Simulation summary

MnS (R-3m, rhombohedral), neutral missing manganese atom, 28-atom cell by r²SCAN+rVV10 (remark: doubtful: the moment doesn't fit the electron count, so bands are partly filled on this k-mesh) → cell spin magnetic moment 3.8 Bohr magnetons, largest local spin magnetic moment μ_spin 4.236 Bohr magnetons
ordered PtSe1.25S0.75, 2D sheet by rSCAN → computed E_gap 1.64 eV
ordered MoS1.5Se0.5 (C2/m, monoclinic), 2D sheet, 2 layers by r²SCAN+D3(BJ) → avg. NN distance rNN 2.420 angstrom, thickness between the outermost atoms 9.569 angstrom, average layer-to-layer distance 6.402 angstrom
Mg4GeSiO8 (P3m1, trigonal), lithium on the magnesium site (site 2 of 2), 1 in 8 by PBE → largest local spin magnetic moment μ_spin 0.137 Bohr magnetons
orthorhombic SnTi3, (001) slab, 9.4 Å film by r²SCAN+rVV10 (remark: doubtful: it includes the strain energy of another functional's geometry) → surface formation energy 1.92 J/m2
ScBS3 (I-4m2) by PBEsol → unit cell dimension a 3.401 angstrom, unit-cell parameter c 14.65 angstrom
ZnHgCd3Te5 (Cm, monoclinic) by r2SCAN (remark: doubtful: it includes the strain energy of another functional's geometry) → ΔHf -0.48 eV per atom
Pb2ZrTiO6 (Pmm2) by SevenNet-0 (machine-learned potential) → atomic volume 14.5 Å3/atom